Computed values

| formula | space group | system | theory | remark | magnetic moment [μB per atom] | experiment |
|---|---|---|---|---|---|---|
| AuCuNi₆ | #10 | - | PBEsol+SOC | - | 0.39 | - |
| Fe₂CaSi₂ | #139 | uniaxially strained by -3% along [001] | PBEsol+SOC | - | 0.00 | - |
| IrCo₇Ti₈ | #139 | at a pressure of 16 GPa | DFT-r2SCAN | - | 0.44 | - |
| FeOsCaO₆ | #162 | same cell size and shape as BaOsFeO₆ | DFT-PBEsol | doubtful | 0.28 | - |
| Mn₃Mg₃Se₂Te₄ | #156 | - | TASK | - | 1.25 | - |
| MnRhAsO | Pmmn | spins up-up-down-down | DFT (LDA) | - | 0.00 | - |
| Ti2Mn2Co2GaAl | P-4m2 | - | DFT-HSE06 | - | 1.22 | - |
| spinel Cr₂CuTe₄ | - | moments aligned in the same direction | DFT-r2SCAN | - | 0.78 | Cr2CuTe4 (normal spinel, Fd-3m): saturation moment per atom 0.704 μB |
| AlNiCl₆ | #12 | +4.5% equibiaxial strain in (100), other strain components zero | DFT (LDA) | - | 0.12 | - |
| CuMoO₄ | #65 | - | DFT-HSE06 | - | 0.17 | - |
| Al₄Co₅Ti₃ | #25 | - | DFT (LDA) | - | 0.03 | - |
| AlIrCo | #216 | ↑↑↓ spin order | PBEsol+SOC | - | 0.24 | - |
| Sn₂Fe₃Ge | #191 | ↑↑↓ spin order | DFT-PBEsol | doubtful | 0.01 | - |
| Ga₂Ni₄GdLa | #187 | - | DFT-r2SCAN | - | 0.90 | - |
| CoTi₂ | #139 | uniaxially strained by -1.2% along [110] | DFT (LDA) | - | 0.00 | - |
| Cu₄Ag₂Ni | #160 | - | OFR2 | - | 0.02 | - |